Computed values

compound  space group  case  method  result
ordered In₀.₂₅Al₀.₇₅As  P4̄3m  carbon at an interstitial site (Cᵢ), alloy with an ordered atomic arrangement  r²SCAN  distance from the C atom to its nearest neighbour, Al (charge +1) 1.88 Å; distance from the C atom to its nearest neighbour, As (charge 0) 1.93 Å; distance from the C atom to its nearest neighbour, Al (charge -1) 1.91 Å; distance from the C atom to its nearest neighbour, Al (charge -2) 1.93 Å
ordered AlSb₀.₇₅As₀.₂₅  P4̄3m  carbon-on-antimony substitution (C_Sb), alloy with an ordered atomic arrangement  HSE06  distance from the C atom to its nearest neighbour, Al (charge -1) 2.03 Å; displacement of the C atom from the lattice site (charge -1) 0.02 Å